- cubic SrTiO₃ (Pm-3m) doped with Nb on 12.5% of the Ti sites (2.1×10²¹ cm⁻³), periodic array of neutral dopants, at the undoped r2SCAN lattice, no spin-orbit coupling: r²SCAN (remark: the same calculation in HSE06 missed its lab check; forms that distort the whole host were lower) computed band gap change of the undoped host at the same electron concentration in a jellium background 0.177 eV, optical mass of the pristine host at the same free-electron density with compensating jellium 0.790 m0, bare plasma frequency ω_p of the dopant-free host with equally many electrons in jellium 1.91 eV
- GaN, (Be_Ga–Ca_Ga) defect complex, charge -1, spin 1/2, about C1 symmetry, nucleus: Ga with 4 N at 1.94 to 1.96 Å, 4.46 Å from the atom with the most spin: PBEsol on HSE06 geometries (remark: the sign means little, as η is near 1) C_Q(⁶⁹Ga) -2.93 MHz
- α-Al₂O₃(0001) hydroxylated to 15.3 bridging OH/nm², reaction O-AlMeCl* + O → O-AlCl(CH2)* + OH (hydrogen abstraction by a radical; following O-H* + AlMe2Cl → O-AlMeCl* + CH4; the grafted Al is bonded to one O and two OH of the surface), 1.37 nm² cell: HSE06-D3(BJ)//r2SCAN+rVV10 computed E_LUMO − E_HOMO of the thin slab before the step (surface states counted) 5.56 eV, E_HOMO − E_vac of the slab before the reaction step -6.86 eV, vacuum-referenced LUMO level of the slab prior to the reaction -1.30 eV, computed band gap E_g of the thin slab with surface states at the transition-state geometry 2.59 eV, computed HOMO–LUMO gap of the thin slab after reaction (including surface states, any gaseous by-product removed) 3.65 eV, E_HOMO − E_vac of the slab after the reaction step with any gaseous product removed -6.16 eV
- amorphous In-Ga oxide (In:Ga = 1:2), O atom (bonded to 2 In and 1 Ga; 1.59 Å from the defect) at interstitial H (charge +1; as a hydroxyl; nearest metals In at 2.5 Å, In at 2.5 Å, In at 2.7 Å, Ga at 2.7 Å and Ga at 2.7 Å): r²SCAN (remark: not checked against measurements; a learned potential made the glass; without the cell's charged background, about 0.2 eV higher per unit of positive charge; with the core hole its sign may differ) O 1s binding energy shift in the initial-state approximation, relative to the O mean in the pristine film 0.19 eV, initial-state O 1s core-level binding energy shift relative to the same atom in the defect-free structure 0.61 eV
- atomic Ta adsorbed on Al-terminated Al3Ta(110) precovered with 17.2 Al per nm², 1.4 nm² cell: rev-vdW-DF2 (remark: the surface itself rearranges; an adsorbed state may be short-lived) q_ads (Bader) -1.11 e, ΔΦ (after minus before adsorption) -0.11 eV, maximum harmonic vibrational wavenumber of the adsorbate 139 cm^-1
- Mo₂C (Pbcn, No. 60), Ca_Mo, rich limits set by the pure elements or spontaneous vacancies, ignoring other compounds: optB86b-vdW on r2SCAN geometries (remark: not checked against measurements) dissolution energy of Ca from bulk Ca (Mo-rich) 1.61 eV, dissolution energy of Ca from bulk Ca (C-rich) 1.33 eV
- monoclinic HfO₂ (P2₁/c, No. 14), (S_O–W_Hf) defect complex, charge 0, spin 1, on the O site with 3 Hf at a mean 2.08 Å, about C1 symmetry, nucleus: W with 6 O at 2.07 to 2.18 Å and 1 S at 2.28 Å, part of the defect and with the most spin: r2SCAN on HSE06 geometries (remark: transition-metal guests' couplings missed their lab check; the orbital term is left out, and may be large; the isotropic part lacks core polarization; in a test radical the isotropic part was over 25% off the all-electron value) ¹⁸³W anisotropic HFCC (A∥ − A_iso)/2 8.69 MHz
- InP, Ba_In, charge -1, no free-carrier scattering, 1e20 defects/cm³: r2SCAN + T-matrix and Boltzmann transport (remark: this method missed its lab check on dopants that give free carriers; the defect's scattering is probably a little low; rough, as an atom is too loosely held to be harmonic; its structure depends on the supercell's size) κ_lat at 300 K with the defect modeled as a pure force-constant perturbation 18.3 W/m-K
- acetylacetone (enol) adsorbed on hydroxylated monoclinic ZrO2(-111), with 2.3 terminal OH, 2.3 bridging OH and 2.3 H2O per nm², coverage 0.75 per nm², reacted: split into C5H7O2 (on Zr) and H (on O), 1 O-H bond opened: ωB97M-V//r2SCAN+rVV10 (remark: not checked against measurements; other products may be lower) E_ads for reactive adsorption from the gas phase (negative if exothermic) -1.55 eV
- Sn substituting for Zr in amorphous Cu₅₀Zr₅₀, mean over sites: r²SCAN (remark: not checked against measurements; a learned potential made the glass; only 1 site gave a value) E_sub with μ_Sn and μ_Zr set to the bulk elements -0.59 eV
- amorphous oxide of Ga and Zn in the atomic ratio 5:1, O atom (neighbours Ga at 1.83 Å (which has 4 O), Ga at 1.97 Å (4 O), Zn at 2.01 Å (4 O); H at 2.08 Å; 2.08 Å from the defect) at interstitial H (charge 0; as unbonded H; nearest metals Zn at 2.4 Å, Ga at 2.6 Å, Ga at 2.7 Å, Ga at 2.7 Å and Ga at 2.8 Å): HSE06 on r2SCAN geometries (remark: a learned potential made the glass; this form is never the stable one in HSE06) local s spin magnetization inside the PAW sphere 0.008 electrons, p spin population ρ_p inside the atom's PAW sphere 0.094 electrons
- SiMe3Cl adsorbed on fluorinated bixbyite In2O3(111), with 10.1 F per nm², coverage 0.56 per nm², intact: r2SCAN+rVV10 (remark: one of several forms of this termination; at best metastable, as a reacted form is lower in r2SCAN+rVV10) adsorption-induced deformation energy of the surface 0.22 eV, ΔE_def of the adsorbate 0.11 eV, interaction energy between the deformed adsorbate and the deformed surface -1.25 eV, non-local van der Waals contribution to the adsorption energy -0.39 eV
- cleavage reaction N₂H₄(a) → 2 NH₂(a) on the CH₂CHCH₂-covered Ir(111) facet (2.9 CH₂CHCH₂ per square nanometre), 1.03 nm² cell: RPBE//rev-vdW-DF2 (remark: the layer rearranges into a higher form than its reference, and a lower one may exist; any barrier to entering the layer is left out) transition-state energy relative to the gas-phase reactant 0.54 eV
- the gas-phase silylation TaH3Cp2 + Si2H6 → TaH2(SiH3)Cp2 + SiH4: ωB97X-D3(BJ) molar reaction entropy Δ_rS at T = 298 K and p = 1 bar -15.9 J/(mol K), ΣZPE(products) − ΣZPE(reactants) 2.0 kJ/mol
- unsupported 6-cation-layer slab model of the rutile (P42/mnm) TiO₂ (110) surface, 2×1 cell, bare, doped with 1 Sr for Ti and 1 O vacancy per 38 Å² cell, dopants in the outermost cation layer: r2SCAN+rVV10 (remark: this method missed its lab check) segregation energy relative to the film midplane, with E_seg < 0 meaning segregation is favourable -1.660 eV per Sr
- pristine am-InGaZnO₄ surface, surface Zn atom (bonded to 3 O, and to C of the adsorbate; 1.1 Å below the adsorbate-free surface's top heavy atom; one of 2 alike) beside adsorbed InCp (with a ligand detached from its metal), coverage 0.86 per nm²: HSE06 ΔSCF on r2SCAN+rVV10 geometries (remark: its lab check passed, but had no case like this; one small patch, and a learned potential made the glass; partly dissociated, with a bond stretched by over 18%) XPS chemical shift of Zn 2p3/2 from the substrate component 0.07 eV
- MoSi₂ (I4/mmm, No. 139), freestanding 1.19-nm-thick (101)-oriented thin film, 12 atomic layers, both faces Si-terminated and cut 0.99 Å above the next Mo layer, with 7.4 F atoms/nm² adsorbed in an ordered layer on the top face, 300 K, current along [1-1-1]: r²SCAN (remark: not checked against measurements) ballistic conductance per unit width for a Fermi level shift of -0.2 eV 3.38 G₀/nm, ballistic conductance per unit width for a Fermi level shift of -0.1 eV 3.37 G₀/nm, ballistic conductance per unit width for a Fermi level shift of +0.1 eV 3.45 G₀/nm, ballistic conductance per unit width for a Fermi level shift of +0.2 eV 2.92 G₀/nm
- AlN, (Ca_Al–Hᵢ) defect complex, net spin 0 μB at charge 0 and 1 μB at charge -1, in a metastable form at charge -1: HISS (remark: one charge is never the lowest (negative U); one vibration describes it poorly; from an extrapolated curve; such values missed their lab check) Huang–Rhys factor for lattice relaxation after the charge-state change 0 → -1, evaluated in charge state -1 25
- Mg-doped antipolar orthorhombic Pbca Hf₀.₅Zr₀.₅O₂ with 6.25% Mg on the cation sites and 3.12% charge-compensating O vacancies on the O sites, clamped to the polar phase's (001) plane at -2% biaxial strain, in its own lowest orientation, one quasi-random Hf15Zr15Mg2O62 cell: r2SCAN+rVV10 (remark: not checked against measurements) shortest axis of the pseudocubic unit cell 4.944 Å, intermediate pseudocubic lattice parameter 5.116 Å, maximum pseudocubic lattice parameter 5.221 Å
- MoCl₅ on the bare (110) surface of rutile SnO₂, coverage 0.78 per nm², intact: r2SCAN+rVV10 (remark: the gap nearly closes, so it's sensitive to the cell and method; at best metastable, as a reacted form is lower in r2SCAN+rVV10) adsorption-induced deformation energy of the surface 0.76 eV, ΔE_def of the adsorbate 1.47 eV, interaction energy between the deformed adsorbate and the deformed surface -4.43 eV, non-local van der Waals contribution to the adsorption energy -0.60 eV, zero-point vibrational energy difference upon adsorption 0.03 eV, maximum harmonic frequency of the adsorbate 415 cm^-1
- Al(C₂H₅)₃* → Al(C₂H₅)₂* + C₂H₅* on the (110) face of CoAl, Al/Co-terminated, with 4.4 C₂H₅ nm⁻² preadsorbed, 0.91 nm² cell: harmonic transition-state theory on r2SCAN+rVV10//rev-vdW-DF2 (remark: the same calculation in rev-vdW-DF2 missed its lab check on clean surfaces' barriers; the layer rearranges into a higher form than its reference, and a lower one may exist; getting through the layer probably has a higher barrier; the slab's lower magnetic state isn't used; may be too fast, as any rise to the separated fragments isn't counted) log10 of the reactive sticking probability at 300 °C, assuming no blocking by the layer -6.0
- amorphous In-Ga-Zn oxide (In:Ga:Zn = 3:2:1), O atom (bonded to 3 Ga; 3.88 Å from the defect) at an O vacancy holding two H (charge 0; as two H on metals; the missing O was bonded to 1 In, 1 Ga and 1 Zn; nearest metals Ga at 1.8 Å, Zn at 1.9 Å, In at 2.2 Å, Ga at 3.2 Å and Ga at 3.5 Å): r²SCAN (remark: not checked against measurements; a learned potential made the glass; with the core hole its sign may differ) O 1s binding energy shift in the initial-state approximation, relative to the O mean in the pristine film 0.65 eV, initial-state O 1s core-level binding energy shift relative to the same atom in the defect-free structure -0.03 eV
- amorphous In-Ga-Zn oxide (In:Ga:Zn = 1:3:2), Zn atom (bonded to 5 O at 1.97 to 2.27 Å), defect-free, quenched sample 6: r2SCAN with semicore states (remark: such values missed their lab check; a learned potential made the glass) ⁶⁷Zn NQCC (C_Q) 23.7 MHz
- one H2S molecule on free-standing monolayer h-BN with a triangular 16-atom hole (ten B and six N) whose 12 rim atoms are replaced by O, the relaxed defect's two sides differ, and one is called the upper, in its physisorption well on the upper side: HSE06-D3(BJ) on r2SCAN+rVV10 geometries computed HOMO–LUMO gap at the Γ point in a periodic sheet of 112 atoms 5.40 eV